Simulation summary

| Compound | Case | Method | Remark | Transition-state energy relative to the separately adsorbed reactants [eV] |
|---|---|---|---|---|
| reaction Co(iPr-amd)* + O* → Co* + CH3CH(CH3)NC(CH3)(O)NCH(CH3)CH3* on Co(0001) | iPr-amd: N,N'-diisopropylacetamidinate | rev-vdW-DF2 | this method missed its lab check; the path's real top is probably higher; only an estimate, as no saddle converged | 2.01 |
| AlH(CH<sub>3</sub>)<sub>2</sub>* + Ti(CH<sub>3</sub>)Cl<sub>3</sub>* → AlH(CH<sub>3</sub>)<sub>2</sub>Cl* + Ti(CH<sub>3</sub>)Cl<sub>2</sub>* on Al<sub>3</sub>Ti(110) (Al termination) | - | optB88-vdW//rev-vdW-DF2 | the same calculation in rev-vdW-DF2 missed its lab check | 0.46 |